First-principles data

Formula, System, Theory, Remark, Barrier to migrate 10 Å from its lowest site [eV]
interstitial Ga solute atom in hydrogenated amorphous silicon carbonitride SiCN:H (21% H), "q = 0 e, averaged over the simulation cells", PBEsol on r2SCAN geometries, not checked against measurements; the glass is a bond-switching model; charge or spin leaves the guest in some cells; the guest binds to a flaw of the glass in some cells, 3.23
extra lanthanum atom in amorphous SiOₓ where x = 1.5, "q = +1 e, averaged over the simulation cells", r2SCAN+rVV10 on r2SCAN geometries, "not checked against measurements; the glass is a bond-switching model; may be too low, as a lower state was found", 1.96
amorphous SnO2 with one added Li atom, "q = +1 e, averaged over the simulation cells", HSE06 on r2SCAN geometries, "not checked against measurements; a learned potential made the glass; may be too low, as a lower state was found", 1.61
Zn_i in Si-rich a-SiN:H with 13 at.% H, "q = 0 e, averaged over the simulation cells", PBEsol on r2SCAN geometries, not checked against measurements; the glass is a bond-switching model, 2.05
an extra Ru atom in amorphous Al2SiO5, "charge 0, mean over cells", DD-PBE0 on r2SCAN geometries, not checked against measurements; a learned potential made the glass; an electronic state is unsure, 3.00
an extra Cu atom in amorphous SiOₓ with x = 1.5, "charge 0, mean over cells", HSE06 on r2SCAN geometries, not checked against measurements; the glass is a bond-switching model, 1.15
an extra Pb atom in amorphous InGaZnO4, "charge +2, mean over cells", DD-PBE0 on r2SCAN geometries, not checked against measurements; a learned potential made the glass; a lower path may be missing, 2.95
"interstitial Li in p-OSG (SiCOH), CH3/Si = 2/3", "q = +1 e, averaged over the simulation cells", r2SCAN, not checked against measurements; the glass is a bond-switching model, 0.69